Computed values

When orthorhombic Fe2RuGe (Pmmm) is calculated with r2SCAN, the average interband contribution to Im(ε) in the 800–2500 nm range is 36.
When cubic SrAg4F12 (Im-3m) is calculated with r2SCAN, the average interband contribution to Im(ε) in the 800–2500 nm range is 9.1.
We ran r2SCAN on monoclinic PdCu2AgAu (C2/m) and found that its average interband contribution to Im(ε) in the 800–2500 nm range is 17.
When orthorhombic ordered Hf0.5Zr0.5Ge2 (Amm2) is calculated with r2SCAN, the average interband contribution to Im(ε) in the 800–2500 nm range is 35.
We ran r2SCAN on orthorhombic AgAuAl (Cmcm) and found that its average interband contribution to Im(ε) in the 800–2500 nm range is 28.
When monoclinic Ni2RhZn2 (C2/m) is calculated with r2SCAN, the average interband contribution to Im(ε) in the 800–2500 nm range is 46.
When rhombohedral NiAu3As8 (R-3) is calculated with r2SCAN, the average interband contribution to Im(ε) in the 800–2500 nm range is 25.
We ran r2SCAN on orthorhombic Pt2RhGa (Fmmm) and found that its average interband contribution to Im(ε) in the 800–2500 nm range is 57.
We ran r2SCAN on tetragonal Hf2CuAs3 (P-4m2) and found that its average interband contribution to Im(ε) in the 800–2500 nm range is 24.
We ran r2SCAN on Nb2GaB (P63/mmc) and found that its average interband contribution to Im(ε) in the 800–2500 nm range is 28.
We ran r2SCAN on orthorhombic Er2Al3Ge4 (Cmce) and found that its average interband contribution to Im(ε) in the 800–2500 nm range is 42.
When monoclinic TiPt3Ga (C2/c) is calculated with r2SCAN, the average interband contribution to Im(ε) in the 800–2500 nm range is 34.